DFT results

Within harmonic transition-state theory on RPBE//rev-vdW-DF2, H abstraction from adsorbed Ru(acac)2(CO)2, giving Ru(CH3C(O)CHC(CH2)O)(acac)(CO)2* and H*, on ruthenium(0001) bearing a C2H5 precoverage of 4.4 nm⁻² (1.59 nm² cell, acac: acetylacetonate) (remark: the layer rearranges into a higher form than its reference, and a lower one may exist; the search may have missed a lower arrangement of the layer; any barrier to entering the layer is left out; may be too fast, as any rise to the separated fragments isn't counted) is found to have a log10 of the reactive sticking probability at 300 °C, assuming no blocking by the layer of -38.2.